First-principles data

| Formula | Symmetry | Method | Result |
|---|---|---|---|
| AuBe5-type Cu<sub>5</sub>Gd | - | DFT-r2SCAN | interband ε2 (3 eV) 9.9; interband ε2 (5 eV) 8.5 |
| Rh4Zn3Si | I4/mmm | DFT-r2SCAN | interband ε2 (0.5 eV) 14; interband ε2 (0.75 eV) 14; interband ε2 (1 eV) 15; interband ε2 (1.25 eV) 16; interband ε2 (1.5 eV) 17; interband ε2 (2 eV) 16 |
| Ga<sub>2</sub>MgSr | Pnma | DFT-r2SCAN | interband ε2 (3 eV) 14; interband ε2 (5 eV) 4.7 |
| BiPdSnO6 | P-31c | DFT-r2SCAN | interband ε2 (3 eV) 4.6; interband ε2 (5 eV) 5.3 |